Simulation summary

## monoclinic zirconium(IV) oxide, (Cl_O–Nb_Zr) defect complex, charge -1, spin 1/2, on the O site with 3 Zr at a mean 2.09 Å, about C1 symmetry, nucleus: Nb with 6 O at 2.12 to 2.34 Å and 1 Cl at 2.39 Å, part of the defect and with the most spin
hybrid DFT (HSE06) results
remark: transition-metal guests' couplings missed their lab check; much of the isotropic part may be the PAW potential's error; the PAW potential put a test molecule's isotropic part far off; the orbital term is left out, and may be large
⁹³Nb Fermi contact hyperfine coupling a_iso: -308 MHz